Computed values

According to r2SCAN+rVV10, monoclinic HoMnPS in P21/m has an average volume per atom of 22 Å³ per atom.
According to r2SCAN+rVV10, ScMg3TiSb4 in Cmc21 has an average volume per atom of 24 Å³ per atom.
At the r2SCAN+U level, BaLaFe3O7 in P21 shows an average volume per atom of 15 Å³ per atom.
At the r2SCAN+U level, YNiNbO5 in C2/m shows an average volume per atom of 12 Å³ per atom.
According to r²SCAN, monoclinic ScAl3O6 in Cc has an average volume per atom of 10 Å³ per atom.
At the r2SCAN+rVV10 level, In3P2 in Cm shows an average volume per atom of 26 Å³ per atom.
According to r²SCAN, rhombohedral Mn3Al2 in R3 has an average volume per atom of 15 Å³ per atom.
According to r2SCAN+D4, 1T-VS2 has an average volume per atom of 18 Å³ per atom.
At the r2SCAN+U level, monoclinic Zn3Co2MnO6 in Pm shows an average volume per atom of 12 Å³ per atom.
According to r²SCAN, LuNi2O4 in Fd-3m has an average volume per atom of 11 Å³ per atom.
At the r²SCAN level, monoclinic Ru2WO6 in P21/c shows an average volume per atom of 10 Å³ per atom.
According to r²SCAN, orthorhombic CaMgGe in Pnma has an average volume per atom of 23 Å³ per atom.
According to r2SCAN+rVV10, trigonal NiHfSe4 in P-3m1 has an average volume per atom of 21 Å³ per atom.
At the r2SCAN+rVV10 level, Cu3As2 in P-421m shows an average volume per atom of 16 Å³ per atom.
According to r²SCAN, ZnMo2O5 in P-1 has an average volume per atom of 11 Å³ per atom.
At the r²SCAN level, tetragonal Ba4Mn6BiSbAs6 in P4mm shows an average volume per atom of 25 Å³ per atom.
At the r2SCAN+rVV10 level, monoclinic PtTi2Te4 in P21/m shows an average volume per atom of 25 Å³ per atom.
At the r2SCAN+rVV10 level, tetragonal PbIn4Te3 in I4/mcm shows an average volume per atom of 31 Å³ per atom.
At the r²SCAN level, rhombohedral MgNiFeRuO6 in R3 shows an average volume per atom of 10 Å³ per atom.
According to r2SCAN+rVV10, CoAl2S4 in P21/m has an average volume per atom of 19 Å³ per atom.
According to r²SCAN, monoclinic NiPd3Si4 in P21/m has an average volume per atom of 14 Å³ per atom.
According to r²SCAN, orthorhombic Ag2OF in Pbam has an average volume per atom of 14 Å³ per atom.
At the r²SCAN level, Ti3ZnN in Cmcm shows an average volume per atom of 14 Å³ per atom.
At the r²SCAN level, monoclinic Zn2ZrGeN4 in Pm shows an average volume per atom of 12 Å³ per atom.